{"compound": "Ba4Cu3ScO9", "space_group": "Pm-3n", "method": "r²SCAN", "ε2^inter(0.5 eV)": 1.4, "ε2^inter(0.75 eV)": 0.51, "ε2^inter(1 eV)": 1.0, "ε2^inter(1.25 eV)": 1.8, "ε2^inter(1.5 eV)": 1.4, "ε2^inter(2 eV)": 1.2}
{"compound": "CdTc2O8", "space_group": "#164", "method": "r2SCAN+rVV10", "zz component of the Cd electric-field-gradient tensor in its principal axis system [×10²¹ V/m²]": 4.18, "ηQ(Cd)": 0.00, "zz component of the Tc electric-field-gradient tensor in its principal axis system [×10²¹ V/m²]": 4.37, "ηQ(Tc)": 0.00, "modulus of the technetium nuclear quadrupole coupling e²Qq/h [MHz]": 13.6, "highest NQR transition frequency for Tc [MHz]": 2.27}
{"compound": "KNa5Be8O11", "space_group": "#2", "method": "r²SCAN", "computed band gap [eV]": 4.52}
{"compound": "TiNi2Zn", "space_group": "#225", "method": "r²SCAN", "⟨q_Bader⟩(Ti) [e]": 1.43, "⟨q_Bader⟩(Ni) [e]": -0.71, "⟨q_Bader⟩(Zn) [e]": -0.01}
{"compound": "Zr2NH2", "space_group": "#164", "method": "r²SCAN", "D(EF) [per eV per atom]": 0.33}
{"compound": "Pd4Cu5Al", "space_group": "#2", "method": "r²SCAN", "elastic stiffness C24 [GPa]": -8.1, "elastic stiffness C25 [GPa]": 8.7, "elastic stiffness C26 [GPa]": 13.9, "elastic stiffness C34 [GPa]": -13.3, "elastic stiffness C35 [GPa]": -23.7, "elastic stiffness C36 [GPa]": 3.6}
{"compound": "Na4Ni7(PO4)6", "space_group": "Cm", "method": "r2SCAN+U", "net magnetic moment μ [μB per atom]": 0.00}
{"compound": "LuRuGe", "space_group": "#62", "method": "r²SCAN", "elastic stiffness C44 [GPa]": 54.5, "elastic stiffness C55 [GPa]": 46.8, "elastic stiffness C66 [GPa]": 65.4}
{"compound": "RbCoSeCl6", "space_group": "#1", "method": "r2SCAN+U+rVV10", "average electron effective mass [m0]": 5.50}
{"compound": "SmRhIn2", "space_group": "#63", "method": "r²SCAN", "unscreened Drude plasma energy [eV]": 4.10, "lowest unscreened intraband plasma energy over electric-field directions [eV]": 3.81, "first (lowest) plasmon energy [eV]": 12.52, "percentage of solar radiation absorbed by an opaque slab [%]": 44, "visible light transmittance of a 10 nm film [%]": 25, "energy width ΔE of the hyperbolic window [eV]": 0.00}
{"compound": "Sc2WRh9", "space_group": "#123", "method": "r²SCAN", "atomic volume [Å³ per atom]": 14.6}
{"compound": "ScPdZn2", "space_group": "#225", "method": "r²SCAN", "⟨q_Bader⟩(Sc) [e]": 1.51, "⟨q_Bader⟩(Pd) [e]": -1.07, "⟨q_Bader⟩(Zn) [e]": -0.22}
{"compound": "Bi2MgMnSe4Br2", "space_group": "C2/m", "method": "r2SCAN+rVV10 shifted to the HSE06 gap", "n (λ = 589 nm, E at 20° to c)": 2.95, "index of refraction at 589 nm along a principal axis tilted 25° from a": 3.45, "refractive index for 589 nm light polarised at an angle of 15° to the b-axis": 3.50}
{"compound": "BaPtAl9", "space_group": "#194", "method": "r²SCAN", "real part of the dielectric constant at a wavelength of 633 nm": -8.1, "imaginary dielectric function ε2(633 nm)": 36}
{"compound": "FrZnBr3", "space_group": "#12", "method": "r2SCAN+rVV10", "nearest-neighbour Zn–Br distance [Å]": 2.36, "nearest-neighbour Fr–Br distance [Å]": 3.70}
{"compound": "cubic ZnIn2S4", "space_group": "#227", "method": "r²SCAN", "ηQ(S)": 0.00, "modulus of the sulfur nuclear quadrupole coupling e²Qq/h [MHz]": 6.91, "highest NQR transition frequency for S [MHz]": 3.46}